Ti3Au2Al3 (space group Pmmm); r²SCAN; field gradient Vzz (Au): 18.6 ×10²¹ V/m²; field gradient's asymmetry (Au): 0.43; quadrupole coupling size (Au): 246 MHz; highest NQR line (Au): 127 MHz
Y₆Au₂S (space group P2₁/c); r²SCAN; field gradient Vzz (Au): 24.3 ×10²¹ V/m²; field gradient's asymmetry (Au): 0.73; quadrupole coupling size (Au): 322 MHz; highest NQR line (Au): 174 MHz
ScMgIr₂Ga₂ (space group P3̄m1); r²SCAN; field gradient Vzz (Ir): 18.8 ×10²¹ V/m²; field gradient's asymmetry (Ir): 0.00; quadrupole coupling size (Ir): 371 MHz; highest NQR line (Ir): 186 MHz
Nb₂Fe₃Ir (space group P6₃/mmc); r²SCAN; field gradient Vzz (Ir): 2.56 ×10²¹ V/m²; field gradient's asymmetry (Ir): 0.00; quadrupole coupling size (Ir): 50.5 MHz; highest NQR line (Ir): 25.2 MHz
CaAu₂AlSi (space group I4̄m2); r²SCAN; field gradient Vzz (Au): 10.7 ×10²¹ V/m²; field gradient's asymmetry (Au): 0.18
IrPd₃Al₄ (space group P4/mmm); r²SCAN; field gradient Vzz (Ir): 1.74 ×10²¹ V/m²; field gradient's asymmetry (Ir): 0.00; quadrupole coupling size (Ir): 34.4 MHz; highest NQR line (Ir): 17.2 MHz
CaMg₂Au₄ (space group I4/mmm); r²SCAN; field gradient Vzz (Au): 14.5 ×10²¹ V/m²; field gradient's asymmetry (Au): 0.37; quadrupole coupling size (Au): 191 MHz; highest NQR line (Au): 97.9 MHz
YAu₂ZnGa₂ (space group P3̄m1); r²SCAN; field gradient Vzz (Au): 12.6 ×10²¹ V/m²; field gradient's asymmetry (Au): 0.00; quadrupole coupling size (Au): 166 MHz; highest NQR line (Au): 83.2 MHz
PtZn₈Ga₂ (space group C2/m); r²SCAN; field gradient Vzz (Pt): 6.04 ×10²¹ V/m²; field gradient's asymmetry (Pt): 0.70
TlAuS2 (space group P4/mbm); r²SCAN+rVV10; field gradient Vzz (Tl): -1.02 ×10²¹ V/m²; field gradient Vzz (Au): 23.6 ×10²¹ V/m²; field gradient's asymmetry (Au): 0.39; quadrupole coupling size (Au): 312 MHz; highest NQR line (Au): 160 MHz
ScAu₃Al₇ (space group R3̄c); r²SCAN; field gradient Vzz (Au): -6.32 ×10²¹ V/m²; field gradient's asymmetry (Au): 0.33
Fe₂Pd₃Pt₂ (space group Cmmm); r²SCAN; field gradient Vzz (Pt): 6.68 ×10²¹ V/m²; field gradient's asymmetry (Pt): 0.81
Pd₆Au₂Ga (space group P4₂/mnm); r²SCAN; field gradient Vzz (Au): -4.81 ×10²¹ V/m²; field gradient's asymmetry (Au): 0.27; quadrupole coupling size (Au): 63.6 MHz; highest NQR line (Au): 32.2 MHz
CaLa₂Pt₂ (space group P4/mbm); r²SCAN; field gradient Vzz (Pt): 5.04 ×10²¹ V/m²; field gradient's asymmetry (Pt): 0.77
NbAuGa (space group P2₁/m); r²SCAN; field gradient Vzz (Au): 3.33 ×10²¹ V/m²; field gradient's asymmetry (Au): 0.06
RuIr₂ (space group I4/mmm); r²SCAN; field gradient Vzz (Ir): 1.95 ×10²¹ V/m²; field gradient's asymmetry (Ir): 0.00
SrLa2Ru (space group P-3m1); r²SCAN; field gradient Vzz (Sr): 1.92 ×10²¹ V/m²; field gradient's asymmetry (Sr): 0.00; quadrupole coupling size (Sr): 14.1 MHz; highest NQR line (Sr): 2.36 MHz; field gradient Vzz (La): 5.17 ×10²¹ V/m²; field gradient's asymmetry (La): 0.00
Ba3AuGa (space group Fmmm); r²SCAN; field gradient Vzz (Au): -15.1 ×10²¹ V/m²; field gradient's asymmetry (Au): 0.84; quadrupole coupling size (Au): 200 MHz; highest NQR line (Au): 111 MHz
Rb₃Ir₂H₉ (space group P6₃/mmc); r²SCAN; field gradient Vzz (Ir): -21.4 ×10²¹ V/m²; field gradient's asymmetry (Ir): 0.00; quadrupole coupling size (Ir): 422 MHz; highest NQR line (Ir): 211 MHz
Ca₂Pd₃AuAl₄ (space group P4̄m2); r²SCAN; field gradient Vzz (Au): 15.5 ×10²¹ V/m²; field gradient's asymmetry (Au): 0.00
BaSr₃Pt (space group I4mm); r²SCAN+rVV10; field gradient Vzz (Pt): 7.81 ×10²¹ V/m²; field gradient's asymmetry (Pt): 0.00
Ba₂NiAuN (space group P4/mmm); r²SCAN; field gradient Vzz (Au): -8.37 ×10²¹ V/m²; field gradient's asymmetry (Au): 0.00; quadrupole coupling size (Au): 111 MHz; highest NQR line (Au): 55.4 MHz
La₂Ir (space group Pnma); r²SCAN; field gradient Vzz (Ir): 7.68 ×10²¹ V/m²; field gradient's asymmetry (Ir): 0.58; quadrupole coupling size (Ir): 151 MHz; highest NQR line (Ir): 79.9 MHz
Sc3Au4Ge2Si2 (space group Immm); r²SCAN; field gradient Vzz (Au): -8.40 ×10²¹ V/m²; field gradient's asymmetry (Au): 0.29; quadrupole coupling size (Au): 111 MHz; highest NQR line (Au): 56.3 MHz; field gradient Vzz (Ge): 5.58 ×10²¹ V/m²